Crystal, System, Theory, Remark, Bond-breaking enthalpy at 298 K [kJ/mol]
gas-phase reaction Rh(thd)(CO)2 → Rh(thd)(CO) + CO, "thd: 2,2,6,6-tetramethyl-3,5-heptanedionato", r2SCAN-D4//PBE0-D3(BJ), not checked against measurements, 241.3